titanium-doped ZrO₂, monoclinic P21/c polymorph, 6.25% cation-site doping (clamped to the polar phase's (001) plane at +1% biaxial strain, in its own lowest orientation, one quasi-random Zr30Ti2O64 cell) was studied in LDA (remark: not checked against measurements), where its mean static permittivity (at fixed strain) equals 21.4, its static permittivity normal to the film (at fixed strain, with its long axis along the film's normal and its twofold axis in the film's plane) equals 17.1, its mean optical permittivity equals 5.45, its lowest principal static permittivity (at fixed strain) equals 16.8, its middle principal static permittivity (at fixed strain) equals 23.0 and its highest principal static permittivity (at fixed strain) equals 24.3.

GeH4 adsorbed on dried non-crystalline SiO₂ featuring exposed, strained Si sites and free OH groups at an areal density of 1.4 nm⁻² (1.45 nm² cell) was studied in transition-state theory on ωB97M-V//r²SCAN+rVV10 (remark: not checked against measurements; one patch of a glass that a learned potential made; the slab has a lower form), where its Arrhenius activation energy of molecular desorption (250 °C) equals 0.23 eV, its log10 of the rate constant of molecular desorption in s⁻¹ (150 °C) equals 11.2, its log10 of the rate constant of molecular desorption in s⁻¹ (250 °C) equals 11.8, its log10 of the rate constant of molecular desorption in s⁻¹ (350 °C) equals 12.1 and its log10 of the rate constant of molecular desorption in s⁻¹ (450 °C) equals 12.4.

the splitting of a C6 chain into CCCCC and a single carbon atom (all adsorbed) on the aluminum-terminated (110) face of Al₃Ta (chain-C6: a chain of bare carbon atoms) was studied in rev-vdW-DF2 (remark: this method missed its lab check), where its activation barrier from the adsorbed reactant equals 1.31 eV.

the gas-phase DI process e⁻ + GeF(OH) → 2e⁻ + GeF⁺ + OH was studied in PBE0-D3(BJ)//ωB97X-D3(BJ) (remark: not checked against measurements), where its thermochemical threshold energy at 0 K equals 12.06 eV.